Calculated properties

Crystal & Space group & Functional & Largest atomic moment [μB] & Magnetisation [T] & Size of the spin polarisation at Fermi level [%] & Lead of parallel spins over the best other order [meV per magnetic atom] \\
\hline
MgMnSi & P4/nmm & DFT (r2SCAN) & 3.57 & 0.00 & 0.0 & -139 \\